rev-vdW-DF2 predicts that the reaction chd* → cyclo[CH2CHCHCHCHCH]* + H* on Ru(0001) precovered with 1.9 chd per nm² (1.59 nm² cell, chd: 1,3-cyclohexadiene) (remark: this method missed its lab check on clean surfaces' barriers; the clean surface's cell may differ in width) has a TS energy shift, covered minus clean surface, gas-referenced of 0.55 eV.

rev-vdW-DF2 predicts that the reaction Ni(EtCp)2* → Ni(EtCp)* + (EtCp)* on Al/Ni-terminated NiAl(110) precovered with 7.3 CH3 per nm² (1.64 nm² cell) (remark: this method missed its lab check on clean surfaces' barriers; the barrier may be too high, as the path starts above the reactants' lowest state; a lower path, on which other bonds change too, may exist; the clean surface's value is doubtful) has a TS energy shift, covered minus clean surface, gas-referenced of 2.05 eV.